Simulation summary

## substitutional Ag atom in the top layer of Pd(111)
BEEF-vdW on rescaled rev-vdW-DF2 geometries results
remark: the same calculation in rev-vdW-DF2 missed its lab check on pure metals
substitutional formation energy E_form (Ag supplied by solid silver, Pd removed to solid palladium): -0.35 eV
seg. energy (ref. like site at depth 4.5 Å, negative favors this site): -0.28 eV

## Al substituting for one Nb atom at a depth of 4.6 Å in Nb(110)
BEEF-vdW on rescaled rev-vdW-DF2 geometries results
remark: the same calculation in rev-vdW-DF2 missed its lab check on pure metals
substitutional formation energy E_form (Al supplied by solid aluminum, Nb removed to solid niobium): -0.70 eV

## dissociation of adsorbed CH3CH2C(O)CHCCC into adsorbed CH3CHC(O)CHCCC and H on Ir(211)
rev-vdW-DF2 results
remark: this method missed its lab check
activation energy (E_a) relative to the adsorbed reactant state: 0.65 eV

## dissociation of adsorbed CH3CH2C(O)CCHCHCH into adsorbed CH3CH2C(O)CCHCHC and H on Co(0001)
harmonic transition-state theory on r2SCAN+rVV10//rev-vdW-DF2 results
remark: the same calculation in rev-vdW-DF2 missed its lab check on barriers; its magnetic state may differ from rev-vdW-DF2's
log10 of the forward rate constant in s⁻¹ at 200 °C: 8.0
log10 of the forward rate constant in s⁻¹ at 300 °C: 9.0
log10 of the forward rate constant in s⁻¹ at 400 °C: 9.7
log10 of the reverse rate constant in s⁻¹ at 300 °C, per site at unit coverages: 8.0